Simulation summary

Formula	Space group	Case	Functional	Density of states within about 0.2 eV of the Fermi level [states/eV per atom]	Mean Fermi velocity [10⁵ m/s]
NiCu2Zn	P4/mmm	at 6 GPa	MS2	0.259	6.601